First-principles data

Cu vacancy in Cu2GeS3 (space group Imm2) was studied in r2SCAN with HSE06 band edges, where its E(0/-1) - E$_{VBM}$ equals 0.04 eV and its E$_{CBM}$ - E(0/-1) equals 0.61 eV.
A substitutional vanadium impurity at the Zr site in zirconium tin selenide Zr$_{3}$Sn$_{2}$Se$_{8}$ (space group C2/m, No. 12) (4h site at (0, 0.26, 0.5)) was studied in r2SCAN+rVV10 with HSE06 band edges (remark: further charges may be stable), where its E(0/-1) - E$_{VBM}$ equals 0.08 eV, its E$_{CBM}$ - E(0/-1) equals 0.82 eV, its E(-1/-2) - E$_{VBM}$ equals 0.50 eV and its E$_{CBM}$ - E(-1/-2) equals 0.40 eV.
V$_{\mathrm{Sr}}$ in cubic perovskite SrSiO$_{3}$ was studied in r2SCAN with HSE06 band edges, where its E(-1/-2) - E$_{VBM}$ equals 0.83 eV and its E$_{CBM}$ - E(-1/-2) equals 3.89 eV.
The C$_{\mathrm{O}}$–Zr$_{\mathrm{Ga}}$ complex in β-Ga$_{2}$O$_{3}$ (space group C2/m, No. 12) was studied in DFT (r2SCAN) (remark: C_O–Zr_Ga(+4) has rearranged away from the named sites; C_O–Zr_Ga(+4) may not be converged), where its E(+4/+1) - E$_{VBM}$ equals 1.11 eV.
Within r2SCAN with HSE06 band edges, F$_{\mathrm{O}}$ in CaGaO$_{4}$B (space group Ccc2, No. 37) (8d: 0.15, 0.37, 0.73) (remark: further charges may be stable) is found to have an E(+1/-1) - E$_{VBM}$ of 4.52 eV and an E$_{CBM}$ - E(+1/-1) of 1.33 eV.
Ga$_{\mathrm{i}}$ in Ga$_{7}$BN$_{8}$ (space group Cm, No. 8) was studied in r2SCAN with HSE06 band edges (remark: further charges may be stable), where its E(+3/+2) - E$_{VBM}$ equals 2.55 eV, its E$_{CBM}$ - E(+3/+2) equals 0.84 eV, its E(+2/+1) - E$_{VBM}$ equals 3.17 eV, its E$_{CBM}$ - E(+2/+1) equals 0.23 eV, its E(+1/0) - E$_{VBM}$ equals 3.37 eV and its E$_{CBM}$ - E(+1/0) equals 0.03 eV.
Within hybrid DFT (HSE06), K$_{\mathrm{Ba}}$ in brownmillerite In$_{2}$Ba$_{2}$O$_{5}$ (remark: further charges may be stable) is found to have an E(0/-1) - E$_{VBM}$ of 0.05 eV and an E$_{CBM}$ - E(0/-1) of 2.14 eV.
Within hybrid DFT (HSE06), V$_{\mathrm{Ga}}$ in barium gallium selenide BaGa$_{2}$Se$_{4}$ (space group Cccm, No. 66) (remark: further charges may be stable) is found to have an E(-1/-3) - E$_{VBM}$ of 2.04 eV and an E$_{CBM}$ - E(-1/-3) of 0.77 eV.
Within r2SCAN with HSE06 band edges, O$_{\mathrm{i}}$ in TeSeO$_{4}$ (space group Cc, No. 9) (remark: further charges may be stable) is found to have an E(0/-2) - E$_{VBM}$ of 1.54 eV and an E$_{CBM}$ - E(0/-2) of 2.65 eV.
Pb on Bi's site in Bi4Ge3O12 (space group I-43d) was studied in hybrid DFT (HSE06), where its E(+1/0) - E$_{VBM}$ equals 1.05 eV, its E$_{CBM}$ - E(+1/0) equals 3.90 eV, its E(0/-1) - E$_{VBM}$ equals 1.17 eV and its E$_{CBM}$ - E(0/-1) equals 3.78 eV.
Within r2SCAN with HSE06 band edges, Ge$_{\mathrm{Mg}}$ in Mg$_{2}$Ge$_{3}$O$_{8}$ (space group C2/m, No. 12) (remark: further charges may be stable) is found to have an E(+2/0) - E$_{VBM}$ of 3.59 eV and an E$_{CBM}$ - E(+2/0) of 1.73 eV.
The La$_{\mathrm{Ca}}$–V$_{\mathrm{F}}$ complex in calcium fluoride CaF$_{2}$ (space group Fm-3m, No. 225) was studied in DFT (r2SCAN) (remark: La_Ca–v_F(+2) is lower with its parts further apart), where its E(+2/+1) - E$_{VBM}$ equals 5.42 eV.
The V$_{\mathrm{O}}$–V$_{\mathrm{Si}}$ complex in sinoite (Si$_{2}$N$_{2}$O) was studied in PBE0, where its E(0/-1) - E$_{VBM}$ equals 2.70 eV and its E(-1/-2) - E$_{VBM}$ equals 3.51 eV.
Within r2SCAN+rVV10 with HSE06 band edges, Co$_{\mathrm{Cd}}$ in CdAg$_{2}$SiTe$_{4}$ (space group I-42m, No. 121) is found to have an E(+1/0) - E$_{VBM}$ of 0.01 eV, an E$_{CBM}$ - E(+1/0) of 1.11 eV, an E(0/-1) - E$_{VBM}$ of 0.88 eV and an E$_{CBM}$ - E(0/-1) of 0.23 eV.
Interstitial Te in TeSe2 (space group R-3m) was studied in hybrid DFT (HSE06) (remark: further charges may be stable), where its E(+1/0) - E$_{VBM}$ equals 0.41 eV and its E$_{CBM}$ - E(+1/0) equals 0.00 eV.
Within r2SCAN+rVV10 with HSE06 band edges, N$_{\mathrm{S}}$ in InCdPS (space group R3m, No. 160) is found to have an E(0/-1) - E$_{VBM}$ of 0.06 eV and an E$_{CBM}$ - E(0/-1) of 1.52 eV.
Within r2SCAN+rVV10 with HSE06 band edges, K$_{\mathrm{Ba}}$ in barium tin sulfide BaSnS$_{3}$ (space group Pnma, No. 62) (remark: further charges may be stable) is found to have an E(+1/-1) - E$_{VBM}$ of 0.28 eV and an E$_{CBM}$ - E(+1/-1) of 1.41 eV.
N$_{\mathrm{O}}$ in Ga$_{2}$BaSi$_{2}$O$_{8}$ (space group C2/c, No. 15) (frac. coords [0.14, 0.12, 0.73], Wyckoff symbol 8f) was studied in DD-RSH-CAM, where its E(+1/0) - E$_{VBM}$ equals 3.37 eV, its E$_{CBM}$ - E(+1/0) equals 5.23 eV, its E(0/-1) - E$_{VBM}$ equals 5.33 eV and its E$_{CBM}$ - E(0/-1) equals 3.27 eV.
Within hybrid DFT (HSE06), the O$_{\mathrm{C}}$–O$_{\mathrm{C}}$ complex in 4H-SiC is found to have an E(+2/0) - E$_{VBM}$ of 2.36 eV, an E$_{CBM}$ - E(+2/0) of 0.78 eV, an E(0/-1) - E$_{VBM}$ of 3.07 eV and an E$_{CBM}$ - E(0/-1) of 0.07 eV.
Within hybrid DFT (HSE06), V$_{\mathrm{Tb}}$ in zircon-type TbPO$_{4}$ (remark: 4f levels left out) is found to have an E(-2/-3) - E$_{VBM}$ of 1.74 eV and an E$_{CBM}$ - E(-2/-3) of 6.14 eV.
Within hybrid DFT (HSE06), N on P's site next to Zn on In's site in zinc-blende InP (space group F-43m) (remark: at or just beyond a band edge in HSE06) is found to have an E(0/-1) - E$_{VBM}$ of -0.08 eV and an E$_{CBM}$ - E(0/-1) of 1.43 eV.
C on O's site in β-HfMo2O8 (space group C2/c) (site 8f at 0.15 0.16 0.94) was studied in r2SCAN with HSE06 band edges (remark: further charges may be stable), where its E(+1/0) - E$_{VBM}$ equals 3.42 eV and its E$_{CBM}$ - E(+1/0) equals 0.95 eV.
Within hybrid DFT (HSE06), a substitutional vanadium impurity at the Al site in alpha-Al$_{2}$O$_{3}$ (space group R-3c, No. 167) is found to have an E(+2/+1) - E$_{VBM}$ of 1.30 eV, an E$_{CBM}$ - E(+2/+1) of 6.79 eV, an E(+1/0) - E$_{VBM}$ of 2.60 eV, an E$_{CBM}$ - E(+1/0) of 5.49 eV, an E(0/-1) - E$_{VBM}$ of 5.05 eV and an E$_{CBM}$ - E(0/-1) of 3.05 eV.
V$_{\mathrm{O}}$ in calcium hafnium oxide Ca$_{2}$Hf$_{7}$O$_{16}$ (space group R-3, No. 148) (Wyck. 6c, x/a = 0, y/b = 0, z/c = 0.43) was studied in r2SCAN with HSE06 band edges (remark: further charges may be stable), where its E(+2/0) - E$_{VBM}$ equals 4.10 eV and its E$_{CBM}$ - E(+2/0) equals 1.88 eV.